HCOOH* → HCOO* + H* on EtCp-precovered Ir(111) (1.9 EtCp/nm²), 1.61 nm² cell; optB88-vdW//rev-vdW-DF2 (remark: not checked against measurements); ΔE of reaction with adsorbates at infinite separation: -0.50 eV
uncovered (110) surface of TiO2 with the rutile structure, ordered monolayer of the alcohol C10H5F17O (R-OH → RO* + H*, R = 1H,1H,2H,2H-perfluorodecyl, H* on a surface anion), 3.49 molecules per nm², 2 per cell; optB88-vdW on rev-vdW-DF2 geometries (remark: this kind of calculation missed its lab check; sensitive to the slab's thickness; such changes were mostly too negative; protons moved, so the layer isn't quite the equation's product); coating-induced work function change Δφ from the vacuum level shift under flat-band conditions: -0.17 eV
beta-Ga2O3, nitrogen-lithium pair (N_O–Li_i), charge +1, spin 1/2, on the O site with 3 Ga at a mean 1.87 Å, about C1 symmetry, nucleus: Ga with 3 O at 1.83 to 1.86 Å and 1 N at 1.89 Å, 1.89 Å from the atom with the most spin; PBEsol on HSE06 geometries; nuclear quadrupole coupling constant (NQCC) of gallium-69: 18.1 MHz; net spin within the atom's Voronoi cell: 0.001 electrons
hexagonal La2O3(0001) hydroxylated to 10.0 OH groups/nm², C atom (in C6H17N2OZr; bonded to 3 H and C; one of 2 alike) of the adsorbed product of the step O-Zr(NEtMe)3* + H2O → O-Zr(NEtMe)2(OH)* + HNEtMe (earlier: Zr(NEtMe)4 binds at O-H and loses NEtMe as HNEtMe), coverage 0.83 per nm²; r²SCAN+rVV10 (remark: one of several forms of this termination; the surface is metastable, as it has a lower form; the product may have lower forms); d_C-H: 1.09 angstrom; C–C bond length: 1.53 angstrom; height along the surface normal, measured from the adsorbate-free slab's topmost heavy atom: 4.0 angstrom
amorphous In-Ga oxide (In:Ga = 2:1), 24 Ga atoms, defect-free, quenched sample 6; DFT-r2SCAN (remark: not checked against measurements; a learned potential made the glass); initial-state σ(ΔEB) of Ga 1s across atoms: 0.23 eV; lowest Ga 1s binding energy relative to the mean over Ga atoms (initial state): -0.41 eV; ΔBE_max(Ga 1s) (initial-state approximation, referenced to the site average): 0.52 eV
individual Zn adatom at the Al(111) B-step with triangular microfacets; DFT-PBEsol; step attachment energy at the ascending step edge, relative to the terrace (negative if bound to the step): -0.676 eV
(100) face of bare copper, ordered monolayer of the thiol C7H8S (R-SH → RS* + ½ H2, R = benzyl), 4.51 molecules per nm², 2 per cell; BEEF-vdW on rev-vdW-DF2 geometries (remark: not checked against measurements); work function of the unfunctionalized surface: 4.73 eV
α-cristobalite SiO2(101) with 4.9 single silanols per nm², band of the skeletal bend at CH bonded to two C and Zr (the lower in wavenumber of 2 such; 2 modes per cell) at the reacting site after the step O-SiMe3* + ZrCp(NMe2)3 → O-Zr(C5H5)(NMe2)2* + SiMe3(NMe2) (earlier: SiMe3(NMe2) binds at O-H and loses NMe2 as HNMe2), 1.6 nm² cell; r²SCAN+rVV10 (remark: such values missed their lab check in r2SCAN+rVV10; the product may have lower forms); intensity-weighted band center in the harmonic approximation: 628 1/cm; ω_harm (D in place of H): 548 1/cm
the reaction MoBr4* → MoBr3* + Br* on Si-terminated Mo3Si(110) precovered with 7.4 Cl per nm², 1.35 nm² cell; RPBE//rev-vdW-DF2 (remark: the layer rearranges into a higher form than its reference, and a lower one may exist; any barrier to entering the layer is left out); transition-state energy relative to the gas-phase reactant: 0.85 eV
Mg3CdTe4 [P-43m], Li on Cd's site, an ordered alloy, in the growth that favours it most, with chemical potentials relative to the elements of -1.72 eV for Li and -0.94 eV for Cd; r²SCAN+rVV10 with HSE06 band edges + a polaron self-interaction correction (remark: not checked against measurements); E_f(q = 0, EF = E_VBM): 1.07 eV
non-crystalline In-Ga oxide of metal composition In:Ga = 1:5, O atom (bonded to 1 In and 2 Ga; 3.36 Å from the defect) at interstitial H (charge -1; as a hydroxyl; nearest metals Ga at 2.3 Å, Ga at 2.8 Å, Ga at 2.8 Å, Ga at 2.8 Å and Ga at 3.2 Å); DFT-r2SCAN (remark: not checked against measurements; a learned potential made the glass; the structure isn't a minimum in HSE06; metals trap two of the electrons, and in HSE06 such forms are almost never as stable as charge +1; without the cell's charged background, about 0.2 eV higher per unit of positive charge; with the core hole its sign may differ); initial-state O 1s core-level binding energy shift relative to the O average in the defect-free film: 0.07 eV; O 1s binding energy shift without final-state effects, relative to the same atom in the absence of the defect: -0.03 eV
4H-SiC [P63mc, no. 186], aluminum-vacancy pair (AlSi–VC), on the hexagonal site of Si and the quasi-cubic site of C, net spin 0 μB at charge -1 and 1 μB at charge -2, in a metastable form at charge -1; HISS (remark: the spin is unsure; a lower electronic state was found; such values missed their lab check); vertical photoionization energy for electron emission from charge state -2: 0.91 eV; vertical optical emission energy, defect to valence band, charge -2 before capture: 2.77 eV
W2C [P-31m, no. 162], indium hopping between interstitial positions; DFT-r2SCAN; QB(In, TS) from Bader charge analysis: -0.01 e; transition-state indium magnetic moment: 0 μ_B; relaxation volume at the saddle point: 23.3 Å³; nearest indium-tungsten distance at the transition state: 2.48 angstrom; nearest indium-carbon distance at the transition state: 2.49 angstrom
amorphous oxide with a metal composition of In:Ga:Zn = 1:3:6, O atom (bonded to 1 Ga and 2 Zn; 3.49 Å from the defect) at an O vacancy holding two H (charge 0; as two H on metals; the missing O was bonded to 1 Ga and 3 Zn; nearest metals Ga at 1.6 Å, Zn at 2.1 Å, Zn at 2.2 Å, Zn at 2.7 Å and Zn at 3.4 Å); HSE06 on r²SCAN geometries (remark: such values missed their lab check; a learned potential made the glass; the sign means little, as η is near 1); ¹⁷O QCC (C_Q): -5.26 MHz
Hf–O bond cleavage by H3PO4 in the hafnium silicate cluster model Hf(OSiH3)2(OH)-OSiH3 in aqueous solution, 3 further explicit waters, etchant at 1 mol/L, a path on which the metal first binds the new group; ωB97M-V/C-PCM//B3LYP-D4 (remark: this method missed its lab check; the change with temperature is unreliable; the metal has fewer neighbors than in many solids, so may react far more easily than its film; the metal may hold too few waters; ωB97M-V's barriers on metals are below measured ones; forms with a further bridge, which can be much lower, were left out); log10(k_Eyring/s⁻¹) per bond at 80 °C with 1 mol/L etchant: 3.2; log10(k_Eyring/s⁻¹) per bond at 160 °C with 1 mol/L etchant: 4.9
SrRuO3/t-PbTiO3 (P4mm)/SrRuO3 (001) junction with RuO2-terminated electrodes at zero bias (short circuit), 17 cation planes thick, ending in PbO, cubic perovskite SrRuO3 strained to fit the film, abrupt single-domain model, with Ca in place of all the outermost cations at its top interface, polarized toward the top interface; r²SCAN+rVV10 (remark: not checked against measurements; sensitive to spin; a band edge is near the Fermi level in r2SCAN+rVV10, so carriers may spill into the film; a band edge is near the Fermi level in r2SCAN+rVV10, so carriers may spill into the film in the reference capacitor); Δ(E_CBM − EF) at the top interface relative to the stoichiometric termination: -0.05 eV
near-interface Si_C defect in Al2O3/4H-SiC(0001), 5.8 Å into the 4H-SiC from interface 2, the C face, (000-1), of 4H-SiC against Al2O3, at a site bonded to 4 Si, Fermi level at the VBM of 4H-SiC, against Si and graphite; DFT-HSE06 (remark: one site in one model; not checked against measurements); formation energy, charge state +2: 3.82 eV; formation energy, charge state +1: 3.59 eV; formation energy, charge state 0: 3.91 eV
clean (0001) surface of cobalt, Cl atom (bonded to 3 Co of the surface; one of 2 alike) of the adsorbed product of the step TiCl3* → TiCl2* + Cl* (earlier: TiCl4 dissociates at its bond to Cl), coverage 1.19 per nm²; PBEsol ΔSCF on r²SCAN+rVV10 geometries (remark: not checked against measurements; the product may have lower forms); Cl 2p3/2 BE shift (after adding the work function of the surface without adsorbates, reference: Cl attached to Ti in TiCl4 vapor): -2.25 eV
rutile SnO2 [P42/mnm, no. 136], indium-antimony pair (InSn–SbSn), charge +1, spin 1/2, about Cs symmetry, nucleus: Sn with 6 O at 2.05 to 2.08 Å, 4.77 Å from the atom with the most spin, mean of 2 alike; DD-PBE0 on HSE06 geometries; net spin within the atom's Voronoi cell: 0.000 electrons
amorphous In-Zn oxide (In:Zn = 1:2), Zn atom (bonded to 4 O; 2.12 Å from the defect) at an O vacancy (charge 0; the missing O was bonded to 5 Zn; nearest metals Zn at 1.7 Å, Zn at 1.8 Å, Zn at 2.0 Å, Zn at 2.1 Å and Zn at 2.5 Å); DFT-r2SCAN (remark: such values missed their lab check; a learned potential made the glass; it may ionize in a larger cell); C_Q (e²qQ/h) of ⁶⁷Zn: 21.3 MHz; asymmetry parameter of the nuclear quadrupole interaction: 0.74
non-crystalline In-Ga oxide of metal composition In:Ga = 1:1, O atom (neighbours Ga at 1.82 Å (which has 4 O), Ga at 1.87 Å (5 O), In at 2.19 Å (5 O); 2.65 Å from the defect) at interstitial H (charge -1; as H on metal; nearest metals In at 1.8 Å, Ga at 2.9 Å, Ga at 3.0 Å, Ga at 3.2 Å and Ga at 3.3 Å); DFT-r2SCAN (remark: not checked against measurements; a learned potential made the glass; usually not the lowest form at this charge; without the cell's charged background, about 0.2 eV higher per unit of positive charge; with the core hole its sign may differ); initial-state O 1s core-level binding energy shift relative to the O average in the defect-free film: -0.71 eV; O 1s binding energy shift without final-state effects, relative to the same atom in the absence of the defect: -0.90 eV
formation of 2 NH2* from N2H4* on Mo(321) at a precoverage of 3.0 (CH3)3CN nm⁻², 1.67 nm² cell; RPBE//rev-vdW-DF2 (remark: not checked against measurements; the layer has a lower arrangement that the search missed; the search may have missed a lower arrangement of the layer); ΔE of reaction with adsorbates at infinite separation: -3.38 eV
non-crystalline Ga-Zn oxide of metal composition Ga:Zn = 1:5, Ga atom (bonded to 4 O at 1.80 to 1.89 Å) (the higher in coupling of 2 such), defect-free, quenched sample 3; r²SCAN with semicore states (remark: such values missed their lab check; a learned potential made the glass); NQCC C_Q for Ga-71: 11.9 MHz
Ta(NtBu)(NEt2)3 adsorbed on bare Pt(111), coverage 0.60 per nm², intact; vdW-DF2 (remark: the same calculation in r2SCAN+rVV10 missed its lab check); ΔE_ads (negative means binding): -1.51 eV
the gas-phase protolysis Co(EtCp)2 + CH3OH → Co(CH3O)(EtCp) + EtCpH, EtCpH: 1-ethylcyclopentadiene; transition-state theory with Eckart tunneling on PBE0-D3(BJ)//ωB97X-D3(BJ) (remark: the same calculation in ωB97M-V missed its lab check on rates; needs a change of spin, so may be far slower; another path, which needs no crossing of spins, may set the rate); decadic logarithm of the limiting high-pressure rate constant k∞ in cm³ molecule⁻¹ s⁻¹ at 100 °C on the quartet potential energy surface: -21.5; decadic logarithm of the limiting high-pressure rate constant k∞ in cm³ molecule⁻¹ s⁻¹ at 200 °C on the quartet potential energy surface: -19.9; decadic logarithm of the limiting high-pressure rate constant k∞ in cm³ molecule⁻¹ s⁻¹ at 300 °C on the quartet potential energy surface: -18.9; decadic logarithm of the limiting high-pressure rate constant k∞ in cm³ molecule⁻¹ s⁻¹ at 400 °C on the quartet potential energy surface: -18.1
single MoS2 sheet, one impact of a neutral 25 eV Kr atom, incident along the normal, on a line that passes 1.44 Å from S at the top and 1.89 Å from S at the top, slab at 0 K; r²SCAN molecular dynamics (remark: not checked against measurements; one trajectory, not a mean); kinetic energy Ek of Kr after scattering from the surface: 8.39 eV; reflected Kr energy as a percentage of its incident energy: 33.5 %; angle of reflection θr of Kr relative to the normal: 13 degrees; scattering angle of reflected Kr relative to the incident direction: 167 degrees
SH/H-terminated Ge(100)-(2×1) (one of each per dimer, all SH on the same side of the dimer row), surface S atom (bonded to Ge, and to Al of the adsorbate; 0.1 Å below the adsorbate-free surface's top heavy atom) beside the adsorbed product of the step S-H* + AlMe3 → S-AlMe2* + CH4, coverage 0.78 per nm²; HSE06 ΔSCF on r²SCAN+rVV10 geometries (remark: its lab check passed, but had no case like this; the product may have lower forms); BE(S 2p3/2) relative to E_vac of the surface prior to adsorption (single-line experimental calibration): 165.98 eV
fluorinated (001) surface of monoclinic HfO2 with 7.6 bridging F per nm², recoil ejection of Hf from the surface, kick 50° from the outward normal at a random open azimuth to the Hf atom, which has 4 Hf-O and 2 Hf-F bonds to the surface and lies 1.13 Å below the highest atom, 1.06 nm² cell at 0 K; HSE06 on r²SCAN geometries (remark: not checked against measurements); neutral Hf removal energy at frozen geometry: 25.63 eV
AlN, oxygen-silicon pair (ON–SiAl), charge 0, Cs symmetry, local vibrational mode: the highest of 2, mostly of atoms other than the defect's O and Si, in a phonon gap; DFT-r2SCAN; mode kinetic energy fraction on N at 1.86 Å from the defect's Si: 0.32; mode kinetic energy fraction on N at 1.87 Å from the defect's Si: 0.26; KE(defect Si)/KE(mode): 0.09
non-crystalline In-Zn oxide of metal composition In:Zn = 1:5, O atom (bonded to 4 Zn at 1.96 to 2.09 Å), defect-free, quenched sample 6; LAK on r²SCAN geometries (remark: such values missed their lab check; a learned potential made the glass); ¹⁷O QCC (C_Q): 2.35 MHz
parallel GaSe-type AlSe/PtSe2 heterobilayer (AlSe on top) in AbC/BccB stacking, sites lettered from the bottom, anions in capitals, strained to a common lattice; rev-vdW-DF2 (remark: not checked against measurements; sensitive to the choice of valence shells); energy relative to AbC AbbA stacking: 4.91 meV per unit cell; van der Waals gap (distance between facing atomic planes): 3.181 angstrom
oxygen vacancy near the HfO2/Ge(001) interface, 1.2 Å into the amorphous HfO2 from interface 1, the upper (001) face of Ge against HfO2, at a site bonded to 1 Ge + 1 Hf, Fermi level at the VBM of Ge, against O2 molecules; HISS (remark: one site in one model; not converged with the cell's size; not checked against measurements); formation energy, charge state +1: 2.45 eV